4H-cadmium bromide, sheet, 4 monolayers | GW (G0W0 from r²SCAN) | calculated Eg^dir 5.120 eV [measured: bulk CdBr2 (R-3m): band gap 4.5 eV]
orthorhombic ScLuS₂Br₂ (Pmm2, #25), sheet, 2 monolayers | rVV10 | reciprocal of the direction-averaged inverse hole effective mass 0.452 mₑ
monoclinic FeLaSi₂ (P2₁/m, #11) | HSE06 | DOS near EF (about ±0.4 eV) 0.368 states/eV per atom
monoclinic VSi₂O₆ (C2/c, #15) | HSE12s | calculated electronic band gap 3.42 eV